Cd3ZnS4 (I-42m), temperature: 300 by r²SCAN+rVV10 → largest eigenvalue of κ_lat (r2SCAN, phonon BTE, T = 300 K) 8.42 W/m-K, r2SCAN-BTE orientationally averaged lattice thermal conductivity at 300 K in the isotopically pure limit 8.42 W/m-K, four-phonon scattering fraction for heat-carrying modes at 300 K from the Boltzmann transport equation with r2SCAN 27.4 %, phonon mean free path at which the normalized cumulative κ_L reaches 0.5 (BTE with r2SCAN, T = 300 K) 122.4 nm, a-axis lattice thermal conductivity at 300 K (r2SCAN, phonon BTE) 8.42 W/m-K, κ_lat,b (300 K, BTE, r2SCAN) 8.42 W/m-K
Ge2Se3 (P-31m) by vdW-DF-cx → average volume per atom 27.0 Å³ per atom
Ba3InN (Amm2), temperature: 300 by Boltzmann equation in r²SCAN → mode-averaged phonon linewidth normalized by frequency at 300 K with the r2SCAN meta-GGA 5.5 %, relative coherence contribution to the lattice thermal conductivity at 300 K (BTE, r2SCAN) 10.98 %
chalcopyrite CuGaS2 (I-42d), temperature: 300, mass of: Cu, mass: 107.9 by Boltzmann equation in r²SCAN, with Cu's mass set to 107.9 → r2SCAN Boltzmann-transport lattice thermal conductivity κ_lat at 300 K, averaged over x, y and z, with the mass of one element artificially changed 6.83 W/m-K, lattice thermal conductivity along the most conductive direction at 300 K (BTE, r2SCAN, atomic mass of one element changed) 7.31 W/m-K, r2SCAN BTE phonon thermal conductivity κ_ph in the direction of poorest heat conduction at 300 K, with one element assigned a different mass 6.60 W/m-K, ratio of maximum to minimum directional lattice thermal conductivity at 300 K from the Boltzmann transport equation with r2SCAN and an altered atomic mass for one element 1.11, isotopically pure average lattice thermal conductivity at 300 K (r2SCAN, BTE, one element's mass changed) 6.89 W/m-K, mean fractional linewidth ⟨Γ/ω⟩ at T = 300 K from the phonon BTE (r2SCAN, one element assigned a different mass) 1.72 %